{"formula": "substitutional Ge on the Ti site in amorphous Ru₅₀Ti₅₀", "case": "averaged over sites", "xc": "DFT (r2SCAN)", "remark": "this method missed its lab check; a learned potential made the glass; only 1 site gave a value; sites were chosen for an easy hop of the host's atom", "vacancy-assisted diffusion activation energy measured from the Ti self-diffusion value (difference of migration barriers, less the binding to the vacancy) [eV]": -0.30}
{"formula": "bilayer of GaSe-type Ga2SSe (Se-Ga-Ga-S from the bottom) on SnS2 sliding from AbC AccA to AbC BaaB stacking", "case": "sites labeled bottom to top, uppercase for anions and lowercase for cations, strained to the same lattice parameter", "xc": "DFT (LDA)", "remark": "not checked against measurements", "unit cell length a [Å]": 3.620, "change in electrostatic potential difference across the slab (vacuum above minus vacuum below) [mV]": -103.7, "2D ferroelectric polarization (half the magnitude of the out-of-plane dipole change per area on switching) [pC/m]": 0.459, "activation energy for interlayer sliding from AbC AccA stacking [meV per unit cell]": 22.38, "ΔE/A for sliding out of AbC AccA stacking [meV/Å^2]": 1.973, "ΔE_slide out of AbC BaaB stacking [meV per unit cell]": 9.77}
{"formula": "Ge(111) with a single hydrogen atom chemisorbed on each first-layer germanium atom", "case": "etch step (*Ge)GeH(OH)2 → *GeH + Ge(OH)2(g) (Ge(OH)2 leaving), 1.25 nm² surface cell", "xc": "HSE06-D3(BJ)//r²SCAN+rVV10 with a ωB97M-V cluster correction", "remark": "r2SCAN+rVV10 missed its lab check on barriers", "forward barrier height ΔE‡ [eV]": 2.05, "E_a,rev (from adsorbed products) [eV]": 1.49}
{"formula": "reaction CH3OH* → CH3* + OH* on Ru(10-15) precovered with 2.2 tmm per nm²", "case": "1.35 nm² cell, tmm: trimethylenemethane", "xc": "RPBE//rev-vdW-DF2", "remark": "the layer rearranges into a lower form than its reference; the layer has a lower arrangement that the search missed; counts from the reactant's rearranged layer; the search may have missed a lower arrangement of the layer", "reaction barrier measured from the adsorbed reactant [eV]": 1.60}
{"formula": "amorphous indium gallium zinc oxide with an atomic ratio of In:Ga:Zn = 2:3:1", "case": "H atom (neighbours Ga at 1.61 Å (which has 3 O), In at 2.32 Å (5 O); nearest O at 2.54 and 2.80 Å) at an O vacancy holding two H (charge 0; as two H on metals; the missing O was bonded to 1 In and 2 Ga; nearest metals Ga at 1.8 Å, In at 2.2 Å, Ga at 2.4 Å, Ga at 3.4 Å and Ga at 3.8 Å)", "xc": "LAK on r²SCAN geometries", "remark": "such values missed their lab check, which had only other elements; a learned potential made the glass", "²H QCC (C_Q) [MHz]": 0.073, "electric-field-gradient (EFG) asymmetry η": 0.27}
{"formula": "metathesis reaction SiHCl₃ + SiF₄ → SiCl₃F + SiHF₃ in the gas phase", "xc": "r²SCAN-D4//ωB97X-D3(BJ)", "remark": "not checked against measurements", "enthalpy of reaction at 298 K [kJ/mol]": 4.9}
{"formula": "amorphous indium gallium zinc oxide with an atomic ratio of In:Ga:Zn = 1:1:4", "case": "nearest metal to an H on metal at an O vacancy holding two H (charge 0)", "xc": "LAK ΔSCF on r²SCAN geometries", "remark": "not checked against measurements; a learned potential made the glass; some sites include a lasting rearrangement of the glass", "Zn 2p core-level binding energy shift relative to the Zn average in the defect-free film (maximum over 7 sites where the atom is Zn) [eV]": 0.46, "1σ of the Zn 2p CLS (N = 7 sites with Zn as that atom) [eV]": 0.25}
{"formula": "adsorbate-free β-Ga₂O₃(010)", "case": "surface Ga atom (bonded to 3 O, and to Cl of the adsorbate; 0.1 Å below the adsorbate-free surface's top heavy atom; one of 2 alike) beside the adsorbed product of the step TiCl4 → TiCl3* + Cl*, θ = 0.73 nm⁻²", "xc": "HSE06 ΔSCF on r²SCAN+rVV10 geometries", "remark": "its lab check passed, but had no case like this; the surface is metastable, as it has a lower form; the product may have lower forms", "Ga 2p3/2 relative binding energy (substrate line set to zero) [eV]": 0.64}
{"formula": "Al diffusion along the coincidence interface of Ru(0001) with O-terminated α-quartz SiO2(0001)", "case": "13:4 surface unit cells, twist angle 13.9°, in-plane strain in SiO₂ of -0.9% and -0.9%", "xc": "RPBE", "remark": "the same calculation in r2SCAN missed its lab check; an idealized interface; may depend on the cell's width", "diffusion barrier of the Al interstitial or interstitialcy along [21̄1̄0] [eV]": 1.83, "diffusion barrier of the Al interstitial or interstitialcy along [011̄0] [eV]": 1.83}
{"formula": "bare (1̄11) surface of monoclinic HfO₂", "case": "reaction TiCl3* → TiCl2* + Cl* (further dissociation; following TiCl4 → TiCl3* + Cl*; the grafted Ti is bonded to two O of the surface), 1.31 nm² surface cell", "xc": "rev-vdW-DF2//r²SCAN+rVV10", "remark": "not checked against measurements", "energy of the products relative to the reactants [eV]": -0.06}
{"formula": "gaseous SiH4", "case": "name: silane", "xc": "binary-encounter-Bethe (BEB) theory on G0W0 levels//ωB97X-D3(BJ)", "remark": "this method missed its lab check", "peak value of the total electron ionisation cross-section Q_ion [Å²]": 5.05}
{"formula": "gas-phase dissociative electron attachment e⁻ + AsMe2(NEt2) → AsMe2 + NEt2⁻", "xc": "B2GP-PLYP-D3(BJ)//ωB97X-D3(BJ)", "remark": "not checked against measurements", "thermodynamic threshold (T = 0 K) [eV]": 1.72}
{"formula": "monoclinic InGaZnO₄", "sg": "#10", "case": "aluminum–lithium defect pair (Al(Zn)–Li(Zn)), ordered cations, spin moment of 1 μB in the +1 charge state and 0 μB in the 0 charge state", "xc": "DD-r²SCAN + one-dimensional multiphonon theory with HSE06 coupling", "remark": "other routes probably dominate; such values missed their lab check badly, and real capture can be far faster", "σ_n (direct multiphonon, 300 K, q = +1) [cm²]": 1.4e-22}
{"formula": "isolated Re⁰–Ir⁰ atom pair", "case": "lowest potential curve found, separated-atom asymptote set to zero", "xc": "scalar-relativistic PBE0", "remark": "not checked against measurements; lacks spin-orbit coupling, which matters here", "interatomic potential at 1.1 Å [eV]": 176.3, "interatomic potential at 1.2 Å [eV]": 105.9, "interatomic potential at 1.3 Å [eV]": 62.92, "interatomic potential at 1.4 Å [eV]": 36.14, "interatomic potential at 1.5 Å [eV]": 19.72, "interatomic potential at 1.6 Å [eV]": 9.742}
{"formula": "amorphous In-Ga oxide (In:Ga = 2:1)", "case": "In atom (bonded to 7 O; to 6 O without the defect; 3.50 Å from the defect) at interstitial H (charge -1; as a hydroxyl; nearest metals In at 2.5 Å, Ga at 2.7 Å, In at 2.8 Å, In at 2.8 Å and Ga at 2.9 Å)", "xc": "DFT (r2SCAN)", "remark": "not checked against measurements; a learned potential made the glass; it may ionize in a larger cell; metals trap two of the electrons, and in HSE06 such forms are almost never as stable as charge +1; includes a lasting rearrangement of the glass; without the cell's charged background, about 0.2 eV higher per unit of positive charge; with the core hole its sign may differ", "initial-state indium 1s core-electron binding energy minus its mean value in the film without defects [eV]": -0.16, "change in the atom's initial-state In 1s binding energy on introducing the defect [eV]": -0.19}
{"formula": "bare Mo(100)", "case": "recoil ejection of Mo from the surface, kick along the outward normal to the Mo atom, which has 9 Mo-Mo bonds to the surface and is outermost, 0.79 nm² cell at 0 K, one trajectory after a recoil of 6.766 eV", "xc": "r²SCAN molecular dynamics", "height gained by the molybdenum atom after 167.36 fs [Å]": 3.56, "height gained by the molybdenum atom after 209.36 fs [Å]": 4.00, "height gained by the molybdenum atom after 269.36 fs [Å]": 4.53}
{"formula": "zinc-blende GaP", "sg": "F-43m", "case": "Ti on Ga's site, charge -1, spin 1, about Td symmetry, nucleus: Ti with 4 P at 2.45 Å, part of the defect and with the most spin", "xc": "r²SCAN on HSE06 geometries", "remark": "transition-metal guests' couplings missed their lab check; the orbital term is left out, and may be large; in a test radical the isotropic part was over 25% off the all-electron value", "axial component of the ⁴⁷Ti hyperfine tensor, (A∥ − a_iso)/2 [MHz]": 0.00}
{"formula": "the aqueous cleavage of the Ti-O bond of Ti(OH)F2-OTi(OH)3 (a cluster model of TiO2) by HF with H3O⁺", "case": "3 further explicit waters, etchant at 1 mol/L, its parts already together, a path on which the metal first binds the new group", "xc": "ωB97M-V/C-PCM//B3LYP-D4", "remark": "this method missed its lab check; includes the metal's uptake of water; the metal may hold too few waters; forms with a further bridge, which can be much lower, were left out", "ΔG_RC relative to isolated reactants (T = 25 °C) [kJ/mol]": -58.3, "ΔG‡(TS1) vs. separated reactants (Ti–F formation + H transfer, 25 °C) [kJ/mol]": -43.7, "G_rel of the 1st intermediate (intact bond, new metal-bound group other than H2O, T = 25 °C, referenced to separated reactants) [kJ/mol]": -112.0, "ΔG(separated reactants → TS2) at 25 °C with 2 H transfers in TS2 [kJ/mol]": -53.2, "G(INT2) − G(separated reactants) at 25 °C (bond intact, new non-aqua ligand on the metal) [kJ/mol]": -82.5, "ΔG(TS3, Ti–O cleavage) vs. separated reactants at 25 °C [kJ/mol]": -48.2}
{"formula": "amorphous Ga-Zn oxide (Ga:Zn = 2:1)", "case": "O atom (bonded to 2 Ga and 1 Zn; 3.89 Å from the defect) at interstitial H (charge -1; as H on metal; nearest metals Ga at 1.6 Å, Ga at 2.5 Å, Ga at 2.9 Å, Ga at 3.0 Å and Ga at 3.2 Å)", "xc": "DFT (r2SCAN)", "remark": "such values missed their lab check; a learned potential made the glass; usually not the lowest form at this charge", "nuclear quadrupole coupling constant C_Q of ¹⁷O [MHz]": 5.17, "electric-field-gradient (EFG) asymmetry η": 0.82}
{"formula": "bare Rh(111)", "case": "band of the Rh-C stretch of CH3 bonded to Al and Rh (one mode per cell) at the reacting site after the step AlMe3 → AlMe2* + Me*, 1.0 nm² cell", "xc": "rev-vdW-DF2", "remark": "the product may have lower forms", "mean bond distance of the stretching bonds [Å]": 2.171}
{"formula": "baddeleyite (ZrO₂)", "case": "substitutional arsenic impurity at the oxygen site (As(O)), oxygen site having 3 zirconium neighbours, mean distance 2.09 Å, excess of spin-up over spin-down worth 1 μB at charge +6 and 0 μB at charge +5, charge +6 relaxed to a metastable form", "xc": "hybrid DFT (HSE06)", "remark": "it has rearranged away from the named sites; one charge is never the lowest (negative U); an unsure charge correction; such energies were too low in their lab check", "vertical emission energy for recombination of a conduction band electron with the defect in charge state +6 [eV]": 3.96}
{"formula": "a-GaZnO (Ga:Zn = 1:1)", "case": "O atom (bonded to 1 Ga and 2 Zn; 2.80 Å from the defect) at an O vacancy holding one H (charge +1; as H on metal; the missing O was bonded to 1 Ga and 3 Zn; nearest metals Ga at 1.9 Å, Zn at 2.1 Å, Zn at 2.7 Å, Ga at 2.8 Å and Zn at 3.1 Å)", "xc": "DFT (r2SCAN)", "remark": "not checked against measurements; a learned potential made the glass; without the cell's charged background, about 0.2 eV higher per unit of positive charge; with the core hole its sign may differ", "initial-state oxygen 1s core-electron binding energy minus its mean value in the film without defects [eV]": -0.40, "change in the atom's initial-state O 1s binding energy on introducing the defect [eV]": 0.09}
{"formula": "gas-phase abstraction Ni(EtCp)2 + F → Ni(cyclo[C(CHCH3)CHCHCHCH])(EtCp) + HF", "xc": "ωB97X-D3(BJ)", "Δ_rS(298 K, 1 bar) [J/(mol K)]": 7.2, "zero-point energy difference (products minus reactants) [kJ/mol]": -6.6}
{"formula": "cubic Sc2O3", "sg": "Ia-3", "case": "Zr on Sc's site next to a vacancy of O, in its lowest form at each charge", "xc": "hybrid DFT (HSE06)", "remark": "the supercell may bias an open shell's anisotropy; its two charges lie on unlike sites or axes; not checked against measurements", "defect level E(+1/0) − E_v, hydrostatic strain with ΔV/V₀ = -1.5% [eV]": 4.888, "defect level E(+1/0) − E_v, hydrostatic strain with ΔV/V₀ = +1.5% [eV]": 4.878, "charge transition level ε(+1/0) relative to the VBM at -2% biaxial strain in the (001) plane, most favorable defect orientation [eV]": 4.805, "charge transition level ε(+1/0) relative to the VBM at +2% biaxial strain in the (001) plane, most favorable defect orientation [eV]": 4.790, "Fermi level above E_V at which the stable charge state changes between +1 and 0, for the lowest-energy defect orientation at -1% strain under uniaxial stress along [110] [eV]": 4.863, "Fermi level above E_V at which the stable charge state changes between +1 and 0, for the lowest-energy defect orientation at +1% strain under uniaxial stress along [110] [eV]": 4.853}